Calculated properties

When hexagonal InN (11-20) on top of tetragonal Ba2SnO4 (001) is calculated with r2SCAN+rVV10 with HSE06 band edges, the valence offset (film less substrate) is 2.00 eV and the conduction offset (film less substrate) is -1.74 eV.

We ran r2SCAN+rVV10 on the orthorhombic LaInO3 (100)/cubic BaSnO3 (110) interface and found that its work of separation is 2.89 J/m², its shortest distance across is 2.07 Å and its interface dipole is -0.253 eV.

We ran r2SCAN+rVV10 on the cubic ZnSe (100)/tetragonal ZnAl2Se4 (100) interface and found that its work of separation is 1.68 J/m², its shortest distance across is 2.34 Å and its interface dipole is 0.391 eV.

We ran r2SCAN+rVV10 with HSE06 band edges on TaN (10-10) (P-6m2) deposited on monoclinic HfO2 (11-1) (remark: this method failed a lab check: a barrier's change between two metals on one substrate) and found that its electron barrier is 2.99 eV and its hole barrier is 2.67 eV.

When Pnma SrZrO3(001) on Pbam Bi2Al4O9(100) is calculated with r2SCAN+rVV10 with HSE06 band edges, the valence offset (film less substrate) is -0.267 eV and the conduction offset (film less substrate) is 1.18 eV.

We ran DFT-r2SCAN on Tl2ZnSnO6 in Ibca and found that its density is 8.63 g/cm³, its energy above competing phases is 48 meV/atom and its cohesive energy is 3.79 eV/atom.

We ran r2SCAN+rVV10 with HSE06 band edges on cubic NaF (100) on top of tetragonal Ba2SnO4 (001) and found that its valence offset (film less substrate) is -3.44 eV and its conduction offset (film less substrate) is 0.976 eV.

We ran r2SCAN+rVV10 on Pm-3m BaMoO3(100) on P4/mmm MnPt(001) and found that its work of separation is 2.94 J/m², its shortest distance across is 1.93 Å and its contact potential is -1.31 eV.

We ran r2SCAN+rVV10 on the cubic TiN (100)/cubic ZrOS (100) interface (remark: this method failed a lab check: work of separation) and found that its work of separation is 1.81 J/m².

We ran DFT-r2SCAN on Ru2Si on AlGaSb2(110) and found that its interface energy is 0.831 J/m².

We ran r2SCAN+rVV10 on F-43m ZnSe(110) on Cmcm InPO4(112) and found that its work of separation is 0.386 J/m², its shortest distance across is 1.97 Å and its interface dipole is -0.391 eV.

We ran r2SCAN+rVV10 on Fm-3m Pt(110) on I4/m Zr5Te4(100), fit 4 and found that its work of separation is 2.89 J/m², its shortest distance across is 2.55 Å and its contact potential is 2.01 eV.

We ran r2SCAN+rVV10 on the cubic K2Se (110)/cubic Cu3TaS4 (110) interface and found that its work of separation is 1.16 J/m², its shortest distance across is 2.29 Å and its interface dipole is -1.04 eV.

When YB2C2 in P4/mbm is calculated with DFT-r2SCAN, the volume is 10.2 Å³/atom.

When the cubic ScN (100)/orthorhombic MgSiN2 (010) interface is calculated with r2SCAN+rVV10, the work of separation is 1.22 J/m², the shortest distance across is 1.80 Å and the interface dipole is -0.752 eV.

We ran r2SCAN+rVV10 on the orthorhombic LaBO3 (101)/cubic PbSe (100) interface and found that its work of separation is 0.542 J/m², its shortest distance across is 2.36 Å and its interface dipole is -0.426 eV.